Within r2SCAN+rVV10, the (110) surface of Pt3Ni (Pmmm) (8.8 Å film) is found to have a WF of 5.47 eV.

Within BEEF-vdW, a freestanding sheet of Bi2Eu3S4F4 (I4/mmm) (thickness of 2 layers) is found to have a WF of 3.44 eV.

A (110) slab of ruthenium dioxide (P42/mnm) (film 15.8 angstroms in thickness) was studied in HSEsol, where its WF equals 5.90 eV. Measurements on RuO2 (P42/mnm) find a work function of 5 eV (approximate, electrode).

Within DFT-PBEsol, a (110) slab of Ti4CuZn intermetallic (~10 Å thick, outermost Cu replaced by Au) (remark: doubtful: the cells may be in different spin or electronic states, so their differences needn't come from the stated change) is found to have a WF of 4.13 eV.

A (10-11) slab of TiIr3 intermetallic (P63/mmc) (film 9.6 angstroms in thickness) was studied in DFT-PBEsol, where its WF equals 4.80 eV.

A (101) slab of ThAsS (P4/nmm) (film 7.2 angstroms in thickness) was studied in DFT-PBEsol, where its WF equals 4.21 eV.

A (010) slab of Ba2In intermetallic (Pnma) (film 11.7 angstroms in thickness) was studied in r2SCAN-L, where its WF equals 2.53 eV.

Within DFT-HSE06, the (111) surface of WIr3 (Pm-3m) (8.9 Å film) is found to have a WF of 5.49 eV.

A (100) slab of CaAu2In2 intermetallic (I4/mmm) (film 6.5 angstroms in thickness) was studied in DFT-HSE06, where its WF equals 3.72 eV.

Within r2SCAN+rVV10, a (010) slab of nickel tin antimonide Ni3Sn2Sb2 (Cm) (film 6.0 angstroms in thickness) is found to have a WF of 4.59 eV.

Within HISS, a (100) slab of SrAg2Al2 intermetallic (I4/mmm) (film 8.7 angstroms in thickness) is found to have a WF of 3.48 eV.

Within DFT-HSE06, a (110) slab of Mg3La4Sc intermetallic (P4/mmm) (film 13.7 angstroms in thickness) (remark: doubtful: the cells may differ in a second way, such as a distortion that only some of them made, so their differences needn't come from the stated change) is found to have a WF of 3.00 eV.

Within r2SCAN+rVV10, the (010) surface of NiSi (Pmmn) (9.8 Å film) is found to have a WF of 5.05 eV. In the lab, NiSi (Pnma) shows a work function of 4.84 eV (approximate value).

A (11-20) slab of tungsten carbide W4C3 (R-3m) (film 6.0 angstroms in thickness) was studied in r2SCAN+rVV10, where its WF equals 4.60 eV.

A sheet of SnTiNb2S8 (Cm) (2 layers) was studied in HSE12, where its WF equals 6.00 eV.

A (111) slab of scandium indium nitride Sc6In2N (Fm-3m) (film 20.6 angstroms in thickness) was studied in DFT (LDA), where its WF equals 4.04 eV.

A (110) slab of ordered La2AsTe0.5S0.5 (Imma) (film 9.2 angstroms in thickness) was studied in HISS (remark: doubtful), where its WF equals 2.71 eV.

A (11-20) slab of Ru6Pt intermetallic (R-3m) (film 6.7 angstroms in thickness) was studied in optB88-vdW, where its WF equals 4.88 eV.

The (001) surface of PdAsS (P213) (8.9 Å film) was studied in DFT-r2SCAN, where its WF equals 5.20 eV.

Within DFT-PBEsol, a (100) slab of BaZrIr intermetallic (P4/nmm) (film 14.0 angstroms in thickness) is found to have a WF of 2.79 eV.

A (110) slab of Sc3RuPd2 intermetallic (P4/mmm) (film 9.1 angstroms in thickness) was studied in r2SCAN-L, where its WF equals 3.85 eV.

A (100) slab of FePd2Ni6 intermetallic (C2/m) (film 10.2 angstroms in thickness) was studied in DFT-PBEsol, where its WF equals 4.66 eV.

A (100) slab of strontium titanium platinum oxide Sr2TiPtO6 (I4/m) (film 8.2 angstroms in thickness) was studied in DFT-PBEsol, where its WF equals 5.40 eV.

A (11-20) slab of tantalum tin selenide TaSnSe2 (P63/mmc) (film 5.1 angstroms in thickness) was studied in DFT-r2SCAN, where its WF equals 4.70 eV.

Within DFT-PBEsol, a (11-20) slab of ordered ScTe0.5S0.5 (P63/mmc) (film 9.5 angstroms in thickness) is found to have a WF of 3.34 eV.

A (10-10) slab of Y4PdAg2Ga intermetallic (R-3m) (film 7.2 angstroms in thickness) was studied in DFT-r2SCAN, where its WF equals 3.13 eV.

Within DFT-HSE06, the (100) surface of La3Al2Sn2 (Immm) (8.8 Å film) is found to have a WF of 3.55 eV.

Within DFT-PBEsol, a (110) film of YZr2Ga (about 8 Å thick (on the ordered crystal's own axes), with Hf for the outermost Zr) is found to have a WF of 3.28 eV.

The (100) surface of Co3Ag2Al (C2/m) (16.2 Å film) was studied in WC (remark: doubtful: the cells may differ in a second way, such as a distortion that only some of them made, so their differences needn't come from the stated change), where its WF equals 3.98 eV.

Within DFT-r2SCAN, a (0001) slab of hafnium digermanide (P6222) (film 11.6 angstroms in thickness) is found to have a WF of 3.83 eV.

A (100) slab of gold gallium tin antimonide Au4GaSnSb2 (I4/mmm) (film 8.4 angstroms in thickness) was studied in HISS, where its WF equals 4.54 eV.

A (110) slab of TaRh2Al intermetallic (~10 Å thick, outermost Al replaced by Ga) was studied in DFT-PBEsol, where its WF equals 4.66 eV.